Calculated properties

1. tetragonal TaPd6Al in #123, Ag_Pd center (next to 4 Al and 8 Pd), substituted fraction x = 1/24: rev-vdW-DF2 (remark: doubtful: it includes the strain energy of another functional's geometry) substitution energy 0.90 eV
2. Y3Co3In in Cmcm, Ga substituting for In, 1 in 6: DFT (r2SCAN) substitution energy -0.41 eV